| crystal | space group | system | functional | remark | γ_surf [J/m^2] | observed |
|---|---|---|---|---|---|---|
| (001) Ni5Cu4 surface | I4/mmm | 3.5 Å thick | HSE12s | doubtful: it includes the strain energy of another functional's geometry | 0.90 | - |
| (11-20) CaAlAsO surface | P6_3mc | 3.9 Å thick | r2SCAN meta-GGA | - | 0.80 | - |
| ceria (CeO2) | Fm-3m | (111) surface, 9.3 Å film | CHGNet 0.3.0 (machine-learned potential) | - | 0.61 | CeO2 (Fm-3m): mean surface energy 0.86 J/m² (surface enthalpy, hydrated surface, averaged over facets, calorimetry on nanoparticles) |
| (100) Cu2NiO3 surface | Pmmn | 3.9 Å thick | HSE06 hybrid DFT | not the ground state; doubtful: it includes the strain energy of another functional's geometry | 0.86 | - |